Simulation summary

LAK predicts that cubic Fe (Fm-3m) (remark: doubtful) has a DOS within ~0.2 eV of E_F of 1.661 states/eV per atom and a ⟨v_F⟩ of 3.576 10⁵ m/s.

PBEsol gives WN (P63/mmc) a DOS within ~0.2 eV of E_F of 0.628 states/eV per atom, a ⟨v_F⟩ of 4.625 10⁵ m/s, a modulus of rigidity (Hill average) of 120.3 GPa, a Hill-averaged Young's modulus of 327.5 GPa, a stiffness matrix element C11 of 607.3 GPa and a stiffness matrix element C12 of 275.2 GPa. In the lab, WN (phase not stated) shows a Young's modulus of 390 GPa (single crystal).